Calculated properties

When tetragonal WGe2 [I4/mmm, No. 139] (shear strain of +1.5% between the [100] and [001] directions) is calculated with DFT (PBEsol), the average nearest-neighbor distance is 2.673 Å, the smallest first-neighbour distance of germanium is 2.670 Å and the longest center-to-vertex distance in the Ge coordination polyhedron is 2.763 Å. When a sheet of TiVTe4 is calculated with DFT (PBEsol), the average nearest-neighbor distance is 2.701 Å, the height difference Δz between the highest and lowest atoms is 3.533 Å, the unit cell dimension a is 3.601 Å, the b-axis lattice constant is 6.189 Å and the average Te-site bond length (3 nearest neighbors) is 2.711 Å.